Task: estimate the r2SCAN+D3(BJ) result for trigonal Sn₂S₃Se (P3m1).
Answer: lattice parameter along the a axis 3.700 angstrom and c-axis length 24.07 angstrom

Q: What does LAK give for trigonal WHfC (P3m1)?
A: The N(E) within ~0.4 eV of EF is 0.260 states/eV per atom.